Calculated properties

Task: estimate the DFT (r2SCAN) result for Ge6SnSi3C6 (Pm) (-1% biaxial strain in the (001) plane).
Answer: mean electron effective mass 0.33 electron masses

Task: estimate the DFT (LDA) result for YAl5B2N8 (P3m1) (remark: doubtful: it includes the strain energy of another functional's geometry).
Answer: formation energy -1.27 eV per atom

Task: estimate the hybrid DFT (HSE06) result for CuAuLi8 (I41/a) (+0.5% biaxial strain in the (001) plane).
Answer: calculated band gap 0.00 eV

Task: estimate the DFT (r2SCAN) result for CrMn2Ir3 (Amm2) (on the lattice of CrIr3Ru2).
Answer: mean distance to the nearest neighbour 2.603 Å and mean distance from the Mn site to its 12 nearest neighbours 2.692 Å

Task: estimate the PET-MAD-S 1.6+D3(BJ) (machine-learned potential) result for HgGa4As4Se (R3m).
Answer: formation energy -0.40 eV per atom

Q: What does DFT-PBEsol give for NiZnC6N6 (Fm-3m)?
A: The formation energy is 0.46 eV per atom.

Q: What does rVV10 give for Y4SeS2 (R-3m) (remark: without LO-TO splitting)?
A: The highest zone-center phonon frequency is 288 cm⁻¹.

Q: What does r2SCAN+D3(BJ) give for C13H10N4S5 (C2) (at 2 GPa)?
A: The longest distance from N to its first shell of neighbours is 1.436 Å and the change in volume is -10.95 %.

Task: estimate the DFT (r2SCAN) result for Sn2Ge13Si (P3m1).
Answer: lattice constant a 4.075 Å, lattice constant c 26.82 Å, density 5.208 g/cm³ and mean distance to the nearest neighbour 2.473 Å

Task: estimate the DFT (LDA) result for MnAg5 (Cmmm) (remark: doubtful: it includes the strain energy of another functional's geometry).
Answer: formation energy 0.23 eV per atom

Task: estimate the DFT-PBEsol result for MgTiNi4 (F-43m).
Answer: formation energy -0.33 eV per atom

Q: What does hybrid DFT (HSE06) give for Cs6OS2 (P-3m1) (at 0.5 GPa)?
A: The volume is 36.2 Å³ per atom.

Task: estimate the DFT-PBEsol result for CaMgO2 (Pmmn).
Answer: volume 11.6 Å³ per atom

Q: What does WC give for ScMnRh2 (P4/mmm)?
A: The orbital moment of the most magnetic element is 0.026 μB.

Q: What does DFT-PBEsol give for CaMgAu4 (F-43m)?
A: The volume is 19.7 Å³ per atom.

Task: estimate the DFT-PBEsol result for TlMgSbBr6 (P312).
Answer: bulk modulus 16 GPa